Formula	Space group	Theory	Shortest Ir–neighbor distance in the first coordination shell [Å]	Longest Ir–neighbour distance in the first coordination sphere [Å]
PdIrTi2Si4	#6	DFT (r2SCAN)	2.401	2.654
IrMn	C2/m	DFT (PBEsol)	2.603	2.683
Ni2Co4Ir	#8	DFT (LDA)	2.480	2.535